When an intermediate of the gas-phase ligand exchange Ru(acac)2(CO)2 + Al(CH3)2Cl → Ru(acac)Cl(CO)2 + Al(acac)(CH3)2 (singlet, with both the old and the new bonds; acac: acetylacetonate) is calculated with ωB97X-D3(BJ), the Al-O distance (bond that the reaction forms) is 1.82 Å and the Al-O Mayer bond order (bond that the reaction forms) is 0.73.